a single Mn adatom at a square-microfacet (A-type) step on the Al(111) surface was studied in transition-state theory on r²SCAN+rVV10 (remark: this method missed its lab check on barriers; the adatom is metastable, as it's lower once it enters or rearranges the surface), where its rate per path of descending the step by a hop (25 °C) equals 820000 s⁻¹, its rate per path of descending the step by a hop (100 °C) equals 1.7e+07 s⁻¹, its rate per path of descending the step by a hop (250 °C) equals 5.1e+08 s⁻¹ and its rate per path of descending the step by a hop (400 °C) equals 3.4e+09 s⁻¹.
Within transition-state theory on r²SCAN+rVV10, a single Sn atom adsorbed at the B step edge (triangular microfacet) of Zn(0001) (remark: this method missed its lab check on barriers) is found to have a rate per path of descending the step by a hop (25 °C) of 0.30 s⁻¹, a rate per path of descending the step by a hop (100 °C) of 120 s⁻¹, a rate per path of descending the step by a hop (250 °C) of 110000 s⁻¹ and a rate per path of descending the step by a hop (400 °C) of 4.7e+06 s⁻¹.
Within transition-state theory on PBEsol, a single Mn adatom at a square-microfacet (A-type) step on the Pd(111) surface (remark: the same calculation in r2SCAN+rVV10 missed its lab check on barriers) is found to have a rate per path of descending the step by a hop (25 °C) of 300 s⁻¹, a rate per path of descending the step by a hop (100 °C) of 29000 s⁻¹, a rate per path of descending the step by a hop (250 °C) of 5.3e+06 s⁻¹ and a rate per path of descending the step by a hop (400 °C) of 9.5e+07 s⁻¹.
a lone Nb adatom at a step of Ta(110) whose edge runs along a close-packed row was studied in transition-state theory on RPBE with PBEsol's prefactor (remark: the same calculation in r2SCAN+rVV10 missed its lab check on barriers), where its rate per path of descending the step by a hop (25 °C) equals 2.2e-18 s⁻¹, its rate per path of descending the step by a hop (100 °C) equals 2.6e-12 s⁻¹, its rate per path of descending the step by a hop (250 °C) equals 2.3e-05 s⁻¹ and its rate per path of descending the step by a hop (400 °C) equals 0.16 s⁻¹.